{"compound": "tetragonal YFePdSi2", "space_group": "I-4m2", "system": "neutral iron-site vacancy (VFe), 25-atom supercell", "method": "HSEsol", "density of states within about 0.4 eV of the Fermi level [states/eV per atom]": 0.289}
{"compound": "NiSn6Bi", "space_group": "C2/m", "system": "(110) surface, 3.4 Å film", "method": "r²SCAN", "density of states within about 0.2 eV of the Fermi level [states/eV per atom]": 0.555}
{"compound": "monoclinic BiAs7Se12", "space_group": "Pm", "method": "r2SCANh", "theoretical band gap [eV]": 1.18}
{"compound": "tetragonal Pt3AuZn4", "space_group": "P4/mmm", "method": "r²SCAN", "formation energy [eV/atom]": -0.52}
{"compound": "cubic MgRhPtAl", "space_group": "F-43m", "system": "substitutional iron on the rhodium site (FeRh), 1-in-8 replacement", "method": "PBEsol", "remark": "doubtful", "density of states within about 0.4 eV of the Fermi level [states/eV per atom]": 0.374}
{"compound": "orthorhombic Si6C5Ge", "space_group": "C222", "system": "substitutional boron on the carbon site (BC) (site 3 of 3), 1-in-20 replacement", "method": "r2SCAN+D3(BJ)-ATM", "remark": "doubtful: it includes the strain energy of another functional's geometry", "substitution energy [eV]": 0.86}
{"compound": "Sc5Co4Ga", "space_group": "P4/mmm", "system": "(110) surface, 6.6 Å film", "method": "HSE06", "work function [eV]": 4.09}
{"compound": "orthorhombic Mg4La2IrCu", "space_group": "Amm2", "system": "neutral magnesium-site vacancy (VMg) (next to 1 Cu, 2 Ir, 5 La and 4 Mg), 24-atom supercell", "method": "HSE06", "density of states within about 0.4 eV of the Fermi level [states/eV per atom]": 0.525}
{"compound": "orthorhombic Pb4Se3Te", "space_group": "Imm2", "system": "(100) surface plane, 6.2 Å thick film", "method": "HSE06", "electron affinity [eV]": 3.08}
{"compound": "orthorhombic Bi3AsS6", "space_group": "Cmc2_1", "system": "substitutional selenium on the sulfur site (SeS) (next to 1 As and 3 Bi), 1-in-24 replacement", "method": "HSE06", "lattice constant a [Å]": 10.88, "lattice constant b [Å]": 13.91, "lattice constant c [Å]": 7.094, "mean distance from the doped site to its 4 nearest neighbours [Å]": 2.975, "change in volume per atom [%]": 1.693}
{"compound": "cubic AgGa7", "space_group": "Fm-3m", "method": "r²SCAN", "remark": "doubtful", "density of states within about 0.4 eV of the Fermi level [states/eV per atom]": 0.359}
{"compound": "monoclinic Cs2BaI4", "space_group": "C2/m", "system": "(010) surface plane, 5.1 Å thick film", "method": "HSE06", "electron affinity [eV]": 1.86}